DFT results

neodymium tritelluride (Cmcm) / r2SCAN+rVV10 / bare plasma frequency ω_pl: 5.88 eV / RMS Fermi velocity: 14.6 ×10⁵ m/s / interconnect figure of merit ρλ: 21.2 ×10⁻¹⁶ Ω m² / min. plasma freq.: 0.58 eV / largest intraband plasma frequency: 7.28 eV / ρ × λ (best axis): 13.9 ×10⁻¹⁶ Ω m²
FeAlB (Pmma) / DFT (r2SCAN) / bare plasma frequency ω_pl: 2.91 eV / RMS Fermi velocity: 3.14 ×10⁵ m/s / interconnect figure of merit ρλ: 19.5 ×10⁻¹⁶ Ω m² / min. plasma freq.: 2.26 eV / largest intraband plasma frequency: 3.57 eV / ρ × λ (best axis): 14.0 ×10⁻¹⁶ Ω m²
SrCu₂Ga₅ (Immm) / DFT (r2SCAN) / bare plasma frequency ω_pl: 5.48 eV / RMS Fermi velocity: 8.70 ×10⁵ m/s / interconnect figure of merit ρλ: 14.8 ×10⁻¹⁶ Ω m² / min. plasma freq.: 4.81 eV / largest intraband plasma frequency: 6.29 eV / ρ × λ (best axis): 11.5 ×10⁻¹⁶ Ω m²
SrPt₂Ga₄ (Pnma) / DFT (r2SCAN) / bare plasma frequency ω_pl: 4.14 eV / RMS Fermi velocity: 5.74 ×10⁵ m/s / interconnect figure of merit ρλ: 17.3 ×10⁻¹⁶ Ω m² / min. plasma freq.: 2.52 eV / largest intraband plasma frequency: 5.77 eV / ρ × λ (best axis): 9.43 ×10⁻¹⁶ Ω m²
Sr₄CaSi₃ (I4/mcm) / DFT (r2SCAN) / bare plasma frequency ω_pl: 0.48 eV / RMS Fermi velocity: 1.82 ×10⁵ m/s / interconnect figure of merit ρλ: 532 ×10⁻¹⁶ Ω m² / min. plasma freq.: 0.43 eV / largest intraband plasma frequency: 0.50 eV / ρ × λ (best axis): 475 ×10⁻¹⁶ Ω m²
Co₄RhPd (F4̄3m) / DFT (r2SCAN) / bare plasma frequency ω_pl: 5.76 eV / RMS Fermi velocity: 4.09 ×10⁵ m/s / interconnect figure of merit ρλ: 8.69 ×10⁻¹⁶ Ω m² / charge-current spin polarization P_j: 58 %
MgNi2As (Cmcm) / DFT (r2SCAN) / bare plasma frequency ω_pl: 4.30 eV / RMS Fermi velocity: 4.63 ×10⁵ m/s / interconnect figure of merit ρλ: 13.2 ×10⁻¹⁶ Ω m² / min. plasma freq.: 3.56 eV / largest intraband plasma frequency: 5.22 eV / ρ × λ (best axis): 9.42 ×10⁻¹⁶ Ω m²
WPt9Zn2 (P4/mmm) / DFT (r2SCAN) / bare plasma frequency ω_pl: 3.48 eV / RMS Fermi velocity: 3.39 ×10⁵ m/s / interconnect figure of merit ρλ: 15.4 ×10⁻¹⁶ Ω m² / min. plasma freq.: 2.54 eV / largest intraband plasma frequency: 3.87 eV / ρ × λ (best axis): 12.6 ×10⁻¹⁶ Ω m²
TiNb₂Ge (Cmcm) / DFT (r2SCAN) / bare plasma frequency ω_pl: 3.68 eV / RMS Fermi velocity: 3.80 ×10⁵ m/s / interconnect figure of merit ρλ: 15.0 ×10⁻¹⁶ Ω m² / min. plasma freq.: 2.61 eV / largest intraband plasma frequency: 4.30 eV / ρ × λ (best axis): 11.5 ×10⁻¹⁶ Ω m²
FePtAl₂ (P4/mmm) / DFT (r2SCAN) / bare plasma frequency ω_pl: 5.83 eV / RMS Fermi velocity: 7.91 ×10⁵ m/s / interconnect figure of merit ρλ: 12.5 ×10⁻¹⁶ Ω m² / min. plasma freq.: 5.49 eV / largest intraband plasma frequency: 6.46 eV / ρ × λ (best axis): 11.2 ×10⁻¹⁶ Ω m²
ScNiZnAl (F-43m) / DFT (r2SCAN) / bare plasma frequency ω_pl: 4.22 eV / RMS Fermi velocity: 4.85 ×10⁵ m/s / interconnect figure of merit ρλ: 13.8 ×10⁻¹⁶ Ω m²
Fe₃Rh₃Pd₂ (Immm) / DFT (r2SCAN) / bare plasma frequency ω_pl: 4.96 eV / RMS Fermi velocity: 4.87 ×10⁵ m/s / interconnect figure of merit ρλ: 13.3 ×10⁻¹⁶ Ω m² / min. plasma freq.: 4.83 eV / largest intraband plasma frequency: 5.13 eV / ρ × λ (best axis): 10.9 ×10⁻¹⁶ Ω m²
BaPd₆Ge₄ (P6̄m2) / DFT (r2SCAN) / bare plasma frequency ω_pl: 3.52 eV / RMS Fermi velocity: 4.64 ×10⁵ m/s / interconnect figure of merit ρλ: 19.7 ×10⁻¹⁶ Ω m² / min. plasma freq.: 2.75 eV / largest intraband plasma frequency: 4.69 eV / ρ × λ (best axis): 11.9 ×10⁻¹⁶ Ω m²
Sc₂InSn₂ (P4/mbm) / DFT (r2SCAN) / bare plasma frequency ω_pl: 3.35 eV / RMS Fermi velocity: 4.07 ×10⁵ m/s / interconnect figure of merit ρλ: 18.7 ×10⁻¹⁶ Ω m² / min. plasma freq.: 2.85 eV / largest intraband plasma frequency: 3.58 eV / ρ × λ (best axis): 17.0 ×10⁻¹⁶ Ω m²
Sr2Ir3As4 (Fmmm) / DFT (r2SCAN) / bare plasma frequency ω_pl: 2.16 eV / RMS Fermi velocity: 2.55 ×10⁵ m/s / interconnect figure of merit ρλ: 28.3 ×10⁻¹⁶ Ω m² / min. plasma freq.: 1.98 eV / largest intraband plasma frequency: 2.35 eV / ρ × λ (best axis): 25.3 ×10⁻¹⁶ Ω m²
Ca₃MgZn (Pm3̄m) / DFT (r2SCAN) / bare plasma frequency ω_pl: 3.27 eV / RMS Fermi velocity: 3.89 ×10⁵ m/s / interconnect figure of merit ρλ: 19.6 ×10⁻¹⁶ Ω m² / charge-current spin polarization P_j: -7 %
Mg₂Pd₃Pt₄ (C2/m) / DFT (r2SCAN) / bare plasma frequency ω_pl: 3.36 eV / RMS Fermi velocity: 3.04 ×10⁵ m/s / interconnect figure of merit ρλ: 15.7 ×10⁻¹⁶ Ω m² / min. plasma freq.: 2.98 eV / largest intraband plasma frequency: 3.98 eV / ρ × λ (best axis): 12.0 ×10⁻¹⁶ Ω m²
AgPtSbO6 (P-31c) / DFT (r2SCAN) / bare plasma frequency ω_pl: 0.85 eV / RMS Fermi velocity: 1.22 ×10⁵ m/s / interconnect figure of merit ρλ: 88.3 ×10⁻¹⁶ Ω m² / min. plasma freq.: 0.65 eV / largest intraband plasma frequency: 0.94 eV / ρ × λ (best axis): 74.4 ×10⁻¹⁶ Ω m²
La2RhGa3 (Cm) / DFT (r2SCAN) / bare plasma frequency ω_pl: 3.13 eV / RMS Fermi velocity: 3.67 ×10⁵ m/s / interconnect figure of merit ρλ: 21.0 ×10⁻¹⁶ Ω m² / min. plasma freq.: 2.30 eV / largest intraband plasma frequency: 4.05 eV / ρ × λ (best axis): 13.2 ×10⁻¹⁶ Ω m²
Sc₆TiRh₅ (Cmmm) / DFT (r2SCAN) / bare plasma frequency ω_pl: 2.99 eV / RMS Fermi velocity: 3.91 ×10⁵ m/s / interconnect figure of merit ρλ: 23.2 ×10⁻¹⁶ Ω m² / min. plasma freq.: 2.70 eV / largest intraband plasma frequency: 3.17 eV / ρ × λ (best axis): 20.7 ×10⁻¹⁶ Ω m²
Zr₅Co₆Zn (Immm) / DFT (r2SCAN) / bare plasma frequency ω_pl: 3.04 eV / RMS Fermi velocity: 3.84 ×10⁵ m/s / interconnect figure of merit ρλ: 21.9 ×10⁻¹⁶ Ω m² / min. plasma freq.: 2.72 eV / largest intraband plasma frequency: 3.19 eV / ρ × λ (best axis): 19.7 ×10⁻¹⁶ Ω m²
Pt2As (C2/m) / DFT (r2SCAN) / bare plasma frequency ω_pl: 5.29 eV / RMS Fermi velocity: 7.74 ×10⁵ m/s / interconnect figure of merit ρλ: 14.9 ×10⁻¹⁶ Ω m² / min. plasma freq.: 3.49 eV / largest intraband plasma frequency: 6.64 eV / ρ × λ (best axis): 10.4 ×10⁻¹⁶ Ω m²
Sc2Zr3NbN6 (C2/m) / DFT (r2SCAN) / bare plasma frequency ω_pl: 5.17 eV / RMS Fermi velocity: 6.74 ×10⁵ m/s / interconnect figure of merit ρλ: 13.2 ×10⁻¹⁶ Ω m² / min. plasma freq.: 3.96 eV / largest intraband plasma frequency: 6.58 eV / ρ × λ (best axis): 8.59 ×10⁻¹⁶ Ω m²
MgHfPt₂ (P4/mmm) / DFT (r2SCAN) / bare plasma frequency ω_pl: 6.67 eV / RMS Fermi velocity: 8.10 ×10⁵ m/s / interconnect figure of merit ρλ: 9.18 ×10⁻¹⁶ Ω m² / min. plasma freq.: 6.45 eV / largest intraband plasma frequency: 7.09 eV / ρ × λ (best axis): 7.74 ×10⁻¹⁶ Ω m²